First-principles data

compound & space group & system & theory & density of states within about 0.2 eV of the Fermi level [states/eV per atom] \\
\hline
monoclinic AuSn$_{3}$Sb(100) surface & P2$_{1}$/c & 9.6 Å film & GGA-PBEsol & 0.498 \\